Computed values

(001)-oriented β-BMn surface, 8.2 Å film / revPBE / theoretical band gap E_g 0.00 eV [lab value: bulk BMn (Pnma): band gap = 0 eV (a metal, no gap)]
cubic Laves phase LaAl2 (Fd-3m) / PBE / theoretical band gap E_g 0.00 eV [lab value: band gap = 0 eV (a metal, no gap)]
(112̄0)-oriented GaInP₂ surface (P3m1, trigonal), 4.0 Å film / HSE06@PBE / theoretical band gap E_g 2.60 eV [lab value: bulk Ga0.5In0.5P (alloy, F-43m): band gap = 1.85 eV (direct)]
ilmenite-type O₃TiZn (R3̄, rhombohedral) / PBEsol / theoretical band gap E_g 3.03 eV [lab value: band gap = 3.1 eV]
LiN₃Si₂, (110) film, about 9 Å thick (on the ordered crystal's own axes) / PBE0@PBE / theoretical band gap E_g 5.67 eV
CdPbTe₂ (R3̄m, rhombohedral) / HSE06 (remark: doubtful: so small a gap may close between the k-points) / theoretical band gap E_g 0.08 eV
(110)-oriented Al₃Rh surface (P4/mmm, tetragonal), 10.1 Å film / PBEsol / theoretical band gap E_g 0.00 eV
BaHgO2 (R-3m), (11-20) surface, 8.4 Å film / PBEsol+D3(BJ) / theoretical band gap E_g 2.12 eV